Calculated properties

tetragonal (P4mm) BaTiO3(001) sandwiched between short-circuited Pt(001) electrodes (16 cation planes thick, ending in TiO2 below and BaO above, fcc Pt strained to fit the film, abrupt single-domain model, polarized toward the top interface) was studied in RPBE on r²SCAN+rVV10 geometries (remark: not checked against measurements), where its out-of-plane electric field in the film (negative when opposite to the polarization) equals 1.7 MV/cm.

Within PBEsol on HSE06 geometries, B on a lattice site complexed with Al on a lattice site (B_Si–Al_Si) in Si-I (charge -1, spin 1/2, about C3v symmetry, nucleus: B with 3 Si at 2.04 Å and 1 Al at 2.28 Å, part of the defect and with the most spin) (remark: probably depends on the cell's size) is found to have a ¹¹B isotropic HFCC of 9.16 MHz, a ¹¹B anisotropic hyperfine constant b (A∥ = a + 2b) of 8.09 MHz, an e²qQ/h for ¹¹B of 0.44 MHz and a N↑ − N↓ in the atom's Voronoi cell of 0.134 electrons.

zinc-blende GaN doped with 12.5% Zn on the cation sublattice and compensated by 4.17% vacancies on the N sublattice (σ = 0, single SQS configuration, Ga42Zn6N46) was studied in PBEsol (remark: not checked against measurements), where its unit-cell edge length a equals 4.526 angstrom.

Within PBE0-D3(BJ), gaseous SbMe2(NEt2) is found to have a d_min(Sb-C), central atom to ligand of 2.149 angstrom, a r_max(Sb–C), central atom to ligand of 2.161 angstrom, a Sb-L bond length (L bound through N) of 2.028 angstrom, an IAO net atomic charge on the central antimony atom of 0.87 e and a Q_Bader of the central Sb of 1.28 e.

A Ga atom (bonded to 4 O; 3.44 Å from the defect) at interstitial H (charge +1; as a hydroxyl; nearest metals Ga at 2.3 Å, Ga at 2.4 Å, Ga at 2.5 Å, Ga at 2.5 Å and Ga at 3.1 Å) in amorphous Ga-Zn oxide (Ga:Zn = 5:1) was studied in LAK on r²SCAN geometries (remark: such values missed their lab check; a learned potential made the glass), where its C_Q(⁷¹Ga) equals -14.9 MHz.

The Al self-interstitial (Al_i) in w-AlN (charge 0, spin 1/2, about Cs symmetry, nucleus: Al with 4 N at 1.87 to 1.91 Å, 2.83 Å from the atom with the most spin) was studied in HSE06 (remark: the isotropic part lacks core polarization), where its smallest-magnitude principal value of the ²⁷Al hyperfine tensor equals 16.9 MHz, its aluminum-27 A-tensor principal value ranked second by magnitude equals 17.1 MHz and its principal ²⁷Al hyperfine coupling of largest magnitude equals 20.2 MHz.

Within B3LYP-D4/C-PCM, the second transition state in the aqueous cleavage of the Si-O bond of Si(OSiH3)2F-OSiH3 (a cluster model of SiO2) by water (helped by H2PO4⁻) (3 further explicit waters, etchant at 1 mol/L, associative path; at this point: H transfer) is found to have a Si(central)–O(leaving) bond length of 1.686 angstrom and an imaginary frequency (absolute value) of 232 cm^-1.

Within transition-state theory on r²SCAN+rVV10, the reaction B-N + H2 → B-H + H-N of one molecule with one B-N bond in amorphous sp² network of BN (for one 1.48 Å B–N bond chosen for its low-energy transition state, attacked B coordinated by 3 N, leaving N by 3 B, B–N–B angles 102° and 143° to that bond) (remark: not checked against measurements; the glass is a bond-switching model; the highest of 3 saddles; the H passes by way of another atom; no tunnelling or back reaction) is found to have a lg A at 900 °C (prefactor A in s⁻¹, incl. ZPVE contribution) of 9.7.

Within ωB97M-V//PBE0-D3(BJ), the gas-phase reaction AlI3 + HF → AlFI2 + HI (remark: not checked against measurements; the reactants first form a complex; the barrier from the reactants' complex may be much higher) is found to have a one-step activation enthalpy at 298 K relative to the separated reactants of -29.4 kJ/mol, a Gibbs free energy of activation at 298 K and 1 bar (one step, relative to separated reactants) of 11 kJ/mol, a Gibbs free energy of activation at 500 K and 1 bar (one step, relative to separated reactants) of 38 kJ/mol and a Gibbs free energy of activation at 700 K and 1 bar (one step, relative to separated reactants) of 66 kJ/mol.

Within transition-state theory on rev-vdW-DF2//r²SCAN+rVV10, tetrakis(dimethylamido)hafnium adsorbed on a full inhibitor layer of trimethoxy(propyl)silane (bound by Si(nPr)(OMe)3 + H* → SiC5H13O2* + CH4O; 2.0 per nm²) on amorphous TiO2 with 4.1 OH/nm² (supercell area 1.46 nm², p_gas = 10 Pa) (remark: not checked against measurements; one patch of a glass that a learned potential made; with estimated vibrations) is found to have a log10(θ) at adsorption-desorption equilibrium for the intact molecule, 250 °C, reactions ignored of -8.4.

Within RPBE-D3//r²SCAN+rVV10, AlMe2Cl adsorbed on α-cristobalite SiO2(101) with 4.9 Cl per nm² (molecularly adsorbed at 0.61 per nm²) (remark: not checked against measurements; counts from the monomer, though the vapour can be largely dimers; at best metastable, as a reacted form is lower in r2SCAN+rVV10) is found to have an adsorbate binding energy E_b (more negative = stronger binding) of -0.34 eV.

Within rev-vdW-DF2, an antiparallel bilayer of boron phosphide on WS2 in AbA Ba stacking (stacking written from the bottom layer up, anion sites capitalized, lattice mismatch fully accommodated by strain) (remark: not checked against measurements) is found to have a potential step ΔV (upper minus lower vacuum) of 103.4 mV, a rigid-layer shear mode frequency of 11.1 cm^-1 and a rigid-layer breathing mode frequency of 52.8 cm^-1.

(cyclopentadienyl)tris(dimethylamido)hafnium adsorbed on a full inhibitor layer of (dimethylamino)trimethylsilane (bound by SiMe3(NMe2) + H* → SiC3H9* + C2H7N; 2.5 per nm²), less one molecule per cell, on amorphous HfO2 with 6.7 OH/nm² (simulation cell cross-section 1.19 nm²) was studied in ωB97M-V//r²SCAN+rVV10 (remark: not checked against measurements; one patch of a glass that a learned potential made), where its molecular adsorption energy (negative if bound) equals -1.29 eV.

Al at the coincidence interface of Ru(0001) with Ti-terminated TiN(111) (one solute atom per 1.01 nm², matched at 16:13 surface cells, rotated by 13.9°, TiN strained by 0.3% and 0.3%) was studied in r2SCAN (remark: this method missed its lab check; an idealized interface, with no sites tried inside the TiN; the conductor would break within itself first), where its Δ(2γ_int) per solute atom in the Rice-Wang model, solute on the TiN fracture surface (negative = embrittling) equals 1.00 eV and its change in work of separation per unit area, solute on the TiN fracture surface equals 0.16 J m⁻².

Within PBEsol on HSE06 geometries, Si-site Fe (Fe_Si) in 4H-SiC (4H polytype, charge +1, spin 3/2, on the hexagonal site of Si, about C3v symmetry, nucleus: Si with 4 C at 1.88 to 1.89 Å, 3.08 Å from the atom with the most spin, mean of 3 alike) (remark: the ground state is unsure; not a gapped ground state in this method) is found to have a N↑ − N↓ in the atom's Voronoi cell of 0.021 electrons.

The reaction Si-N + H2S → Si-SH + H-N of one molecule with one Si-N bond in amorphous silicon nitride with 20 at.% incorporated H (SiN:H, simulated as Si44N62H26) (at one 1.79 Å bond picked for a low transition state, with the attacked Si bonded to 1 H and 3 N, and the leaving N to 1 H and 2 Si at angles of 119° and 126° to the bond) was studied in transition-state theory on r²SCAN+rVV10 (remark: not checked against measurements; the glass is a bond-switching model; may be several orders of magnitude too high; no tunnelling or back reaction), where its common logarithm of the rate constant in s⁻¹ at T = 25 °C, given a molecule neighboring the bond equals 6.4.